First-principles data

[HSE06 hybrid DFT] PtPd₄Bi, film, in (010) orientation,, roughly 8 angstroms thick, using the ordered phase's crystallographic axes, outermost palladium atoms replaced by zinc (remark: doubtful): work function = 3.99 eV
[DFT (PBEsol)] (1 0 0)-oriented CuZrP₂ surface (P4/nmm, tetragonal), film 3.6 angstroms in thickness: work function = 4.51 eV
[r2SCAN meta-GGA] MgGa2Al2 (I4/mmm), (100) surface, 10.3 Å film: work function = 4.37 eV
[r2SCAN+SOC] (1 0 0)-oriented Ta₃W₂Mo₃ surface (Immm, orthorhombic), film 8.0 angstroms in thickness: work function = 4.04 eV
[DFT-LDA] (0 1 0)-oriented Ba₂IrPdIn₄ surface (Amm2, orthorhombic), film 4.5 angstroms in thickness: work function = 2.57 eV
[HSE06 hybrid DFT] HfPdCu, (110) film, about 7 Å thick, with Zn for the outermost Cu: work function = 4.55 eV
[BEEF-vdW] Mg₂Ir₃Zn₆, film, in (100) orientation,, roughly 9 angstroms thick, using the ordered phase's crystallographic axes, outermost magnesium atoms replaced by calcium: work function = 3.37 eV
[HSE06 hybrid DFT] Ni2InSn2, (100) film, about 9 Å thick ({100} on the underlying tetragonal axes), with Si for the outermost Sn: work function = 4.67 eV